At the r2SCAN level, a defect pair of nitrogen at the oxygen position and calcium at the hafnium position in monoclinic hafnium oxide (space group P21/c) (+3 charge state, on the oxygen site with 3 hafnium neighbors between 2.04 and 2.14 Å) shows a Bader charge of O (one atom 3.1 Å from the defect's centre) of -0.86 e, a Bader charge of O (one atom 3.3 Å from the defect's centre) of -1.32 e, a Bader charge of Hf (one atom 3.3 Å from the defect's centre) of 2.62 e, a Bader charge of O (one atom 3.7 Å from the defect's centre) of -1.34 e, a Bader charge of O (one atom 3.8 Å from the defect's centre) of -1.33 e and a Bader charge of O (one atom 4.0 Å from the defect's centre) of -1.35 e.
According to r2SCAN on r2SCAN+rVV10 geometries, a surface O atom (bonded to Si, and to V of the adsorbate; level with the adsorbate-free surface's top heavy atom) beside the adsorbed product of the step O-VOCl2* + H → O-VOCl* + HCl (earlier: VOCl3 binds at O-H and loses Cl as HCl) on α-cristobalite SiO2(101) surface with 4.9 single silanol groups per nm² (at a coverage of 0.61/nm²) (remark: the product may have lower forms) has a Bader charge of O (ground state) of -1.38 e and a Bader charge of O (with the core hole, counting its charge) of -0.81 e.
According to r2SCAN, a defect pair of gallium at the zirconium position and carbon at the oxygen position in monoclinic zirconia (+3 charge state, on the oxygen site with 3 zirconium neighbors between 2.05 and 2.16 Å) has a Bader charge of O (mean over 2 atoms 1.9 Å from the defect's centre) of -1.31 e, a Bader charge of O (one atom 2.1 Å from the defect's centre) of -1.37 e, a Bader charge of O (one atom 2.4 Å from the defect's centre) of -1.34 e, a Bader charge of O (one atom 2.8 Å from the defect's centre) of -1.36 e, a Bader charge of O (one atom 2.9 Å from the defect's centre) of -1.33 e and a Bader charge of Zr (one atom 3.0 Å from the defect's centre) of 2.60 e.
At the r2SCAN on r2SCAN+rVV10 geometries level, an O atom (in C5CrO5; bonded to C; 2.7 Å above the adsorbate-free surface's top heavy atom; one of 4 alike) of the adsorbed product of the step Cr(CO)6 → Cr(CO)5* + CO on (0001)-oriented α-Al2O3 with its surface hydroxylated to 15.3 bridging OH per nm² (at a coverage of 0.73/nm²) (remark: the product may have lower forms) shows a Bader charge of O (ground state) of -1.15 e, a Bader charge of O (with the core hole, counting its charge) of -0.69 e, an adsorbate's gain of Bader electrons with the core hole (which overstates the charge transfer) of 0.14 and a range of the initial-state O 1s shifts over the like atoms (highest less lowest) of 0.16 eV.
At the r2SCAN on r2SCAN+rVV10 geometries level, a surface O atom (bonded to Ti, and to Ti of the adsorbate; 0.3 Å above the adsorbate-free surface's top heavy atom) beside the adsorbed product of the step O-Ti(OEt)3* + H2O → O-Ti(OH)(OEt)2* + EtOH (earlier: Ti(OEt)4 monomer binds at O-H and loses OEt as EtOH) on hydroxylated anatase TiO2(001), with 4.7 terminal OH per nm² (coverage 0.78 per nm²) (remark: the real surface's full reconstruction is left out; the product may have lower forms) shows a Bader charge of O (ground state) of -1.06 e and a Bader charge of O (with the core hole, counting its charge) of -0.69 e.